DFT results

## ordered Sn0.5Si0.5O2 (100) surface in P-42_1m, film thickness 6.8 Å
DFT-PBE results
electron affinity: 5.69 eV

## Sb4SSe2Te3, 2D sheet
HSE06@PBE results
remark: doubtful
electron affinity: 3.92 eV

## ScAgS2 (11-20) surface in R3m, film thickness 7.4 Å
DFT-PBEsol results
electron affinity: 4.04 eV

## LaNbO4 in I41/a, (001) surface, 11.7 Å film
DFT-PBEsol results
electron affinity: 3.01 eV

## Hf2ZrS2Se4 in Cm, 2D sheet, 2 ML
r2SCAN+rVV10 results
remark: doubtful
electron affinity: 5.10 eV

## Ge3SSeTe (11-20) surface in P3m1, film thickness 5.9 Å
DFT (LDA) results
electron affinity: 4.40 eV

## rock-salt BaSe in Fm-3m, (001) surface, 6.6 Å film
DFT-PBEsol results
electron affinity: 2.23 eV
measured: BaSe (cubic, Fm-3m): electron affinity 0.95 eV (298 K)

## wurtzite CdS in P63mc, (11-20) surface, 8.4 Å film
DFT (LDA) results
electron affinity: 4.70 eV
measured: CdS (P63mc): electron affinity 4.5 eV (n-type)

## epsilon-GaTe in P-6m2, 2D sheet, 3 ML
PBEsol+D3 results
electron affinity: 3.95 eV

## InCl, slab model of the (001) surface, thickness of about 9 Å, with substitution of the outermost In by Li
DFT-PBEsol results
electron affinity: 3.52 eV

## In4AlAs5 in I-4m2, (100) surface, 8.5 Å film
DFT-PBEsol results
electron affinity: 4.03 eV

## ordered W0.5Mo0.5S2 in Cm, 2D sheet, 2 ML
PBE+rVV10L results
remark: doubtful
electron affinity: 4.05 eV

## ordered W0.5Mo0.5Se2 in Pmma, 2D sheet, 2 ML
DFT-PBEsol results
electron affinity: 3.97 eV

## thortveitite-type In2Si2O7 (110) surface, film thickness 5.2 Å
DFT-PBE results
electron affinity: 5.08 eV

## GaBSb2 (11-20) surface in R3m, film thickness 6.1 Å
DFT-PBEsol results
electron affinity: 3.95 eV

## PbO in Pmn2_1, 2D sheet, 2 ML
DFT-PBE results
electron affinity: 2.52 eV

## InSb3Se3S3, 2D sheet
HSEsol results
remark: doubtful
electron affinity: 4.46 eV

## ordered Ga0.5Al0.5As (11-20) surface in P3m1, film thickness 8.0 Å
HSE06@PBE results
electron affinity: 3.58 eV

## ordered InTe0.75S0.25, 2D sheet
DFT-PBE results
remark: doubtful
electron affinity: 3.77 eV

## Zn3SO2 (110) surface in Cmc2_1, film thickness 5.1 Å
HSE06@PBE results
electron affinity: 3.98 eV

## TiSiC2 in P3m1, (11-20) surface, 9.7 Å film
DFT-HSE06 results
electron affinity: 2.91 eV

## GaNbO4 (100) surface in C2/m, film thickness 6.0 Å
DFT-PBEsol results
electron affinity: 3.92 eV

## Bi2Sb2SeSTe4, neutral tellurium vacancy defect (site 4 of 4) in a sheet, supercell of 20 atoms
RPBE+D3 results
remark: doubtful
electron affinity: 4.87 eV

## body-centered tetragonal ZnO (110) surface, film thickness 9.8 Å
r2SCAN+D3(BJ) results
electron affinity: 4.47 eV
measured: ZnO (wurtzite, P63mc): electron affinity 4.35 eV

## ordered In0.5Ga0.5S in P-3m1, 2D sheet, 1 monolayer
r2SCAN+rVV10 results
remark: doubtful
electron affinity: 3.96 eV

## 2H-GaSb (10-10) surface, film thickness 14.9 Å
DFT-PBEsol results
electron affinity: 4.07 eV
measured: GaSb (zincblende, F-43m): electron affinity 4.03 eV (300 K)

## wurtzite InAs in P63mc, (10-10) surface, 11.2 Å film
DFT-PBEsol results
electron affinity: 4.29 eV
measured: InAs (F-43m): electron affinity 4.9 eV (300 K)

## Ga2Te2ClI in P2/m, sheet, 3 layers
PBE+D3(BJ) results
remark: doubtful
electron affinity: 4.48 eV

## Al2CTe (11-20) surface in R3m, film thickness 5.5 Å
HSE06@PBE results
electron affinity: 3.92 eV

## B1 CaS (110) surface, film thickness 10.0 Å
HSE03 results
electron affinity: 2.00 eV

## CdZnO2 in Pmn21, (010) surface, 6.1 Å film
DFT-r2SCAN results
electron affinity: 5.47 eV

## YTaO4 (100) surface in I-4m2, film thickness 8.0 Å
MS2 results
electron affinity: 2.97 eV